Simulation summary

β-Ga₂O₃ [#12], Ti_Ga-Va_O, with the Ga site 6-coordinated by O (⟨d⟩ = 2.00 Å) and the O site 4-coordinated by Ga (⟨d⟩ = 2.01 Å), net spin moment 1 μ_B at q = +2, 0 μ_B at q = +1, q = +1 metastable
functional: r2SCAN meta-GGA
remark: one charge is never the lowest (negative U); it has rearranged away from the named sites; the pair isn't bound at some charges; this method missed its lab check
(+1/+2) thermodynamic transition level above the valence band edge: 1.16 eV
(+1/+2) thermodynamic transition level below the conduction band edge: 1.86 eV

α-quartz SiO₂ [#154], Ge_Si-N_O, lowest-energy configuration for each charge state
functional: r2SCAN meta-GGA
remark: not checked against measurements
(-1/0) thermodynamic transition level above the valence band edge: 2.76 eV
pressure derivative of the (0/-1) level position above the valence-band maximum: 13 meV/GPa
linear pressure coefficient of E_CBM − ε(0/-1): 80 meV/GPa